Simulation summary

[r2SCAN meta-GGA] Ti3Ni4P4 in Pm, No. 6: interband ε2 (0.5 eV) = 33, interband ε2 (0.75 eV) = 44, interband ε2 (1 eV) = 36, interband ε2 (1.25 eV) = 29, interband ε2 (1.5 eV) = 28, interband ε2 (2 eV) = 22
[r2SCAN+U] La5NiRe3O16 in P-1, No. 2: field gradient Vzz (Ni) = 2.61 ×10²¹ V/m², field gradient's asymmetry (Ni) = 0.08, quadrupole coupling size (Ni) = 10.2 MHz, highest NQR line (Ni) = 5.12 MHz